| Crystal | Space group | Case | Functional | Remark | Result | expt. |
|---|---|---|---|---|---|---|
| Ba2O6PbSn | No. 87 | - | PBE0@PBE | - | calculated band-gap energy 1.87 eV | - |
| SSeSn | No. 12 | - | DFT-HSE06 | - | calculated minimum direct energy gap 1.712 eV | - |
| BiVO4 (bismuth vanadate) | No. 125 | - | DFT-PBEsol | - | enthalpy of formation -2.00 eV atom⁻¹ | - |
| ordered In0.5Al0.5N | No. 156 | neutral V_{Al} center, relative to the pure elements, supercell of 36 atoms | DFT-r2SCAN | - | formation enthalpy 8.73 eV | - |
| Cd3SeTe2 | No. 8 | Bi_{Se} center, on 1 of 5 sublattice sites | DFT-PBE | - | lattice parameter a 8.005 Å; lattice parameter b 13.77 Å; lattice parameter c 4.627 Å; ⟨d⟩ from the doped site to its 4 NNs 2.872 Å; relative change in volume per atom 1.723 % | - |
| LiNbO2 | P63/mmc | (11-20) surface, 7.2 Å film | MACE-MPA-0+D3(BJ) (machine-learned potential) | - | E_surf 1.99 J m⁻² | - |
| Al3GaIn2N6 | No. 157 | Ge_{In} center, on 1 of 6 sublattice sites | DFT-PBEsol | doubtful: it includes the strain energy of another functional's geometry | energy of substitution 0.26 eV | - |
| ordered Mg0.75Zn0.25S (1 1 0) | No. 123 | 5.1 Å slab | DFT (LDA) | - | mean nearest-neighbor separation 2.462 Å; geometric slab thickness excluding atomic radii 2.791 Å; closest atom–atom distance 2.343 Å | - |
| Ge5Sn | No. 156 | neutral Ge_{i} center, Ge-rich limit, 24-atom supercell | PET-OMat-S (machine-learned potential) | - | formation enthalpy 2.40 eV | - |
| CdCrSTe (11-20) | No. 156 | 3.8 Å slab | MACE-MPA-0 (machine-learned potential) | - | E_surf 0.10 J m⁻² | - |
| hexagonal tungsten trioxide | No. 191 | - | HSE06@PBE | - | calculated minimum direct energy gap 2.939 eV | WO3 (P21/c): smallest direct gap = 3.5 eV (direct optical gap, photoelectrochemical) |
| KTaO3 | Pm-3m | neutral Ta interstitial, 40-atom cell | DFT-PBE | - | largest displacement magnitude among host-lattice atoms 0.619 Å | - |
| ordered Hf0.6Zr0.4N | No. 71 | - | DFT-PBEsol | - | enthalpy of formation -1.98 eV atom⁻¹ | - |
| Ge2NiPt (0 1 0) | No. 26 | 12.1 Å slab | DFT-PBE | - | E_surf 1.55 J m⁻² | - |
| fluorite-type Al2Cu | No. 225 | Sn_{Al} center, on 1 of 16 sublattice sites | DFT (LDA) | - | N(E) within ~0.4 eV of EF 0.279 states/eV per atom | - |
| YB6 (yttrium hexaboride) | No. 221 | Hf_{Y} center, on 1 of 8 sublattice sites | DFT-PBE | - | energy of substitution 2.63 eV | - |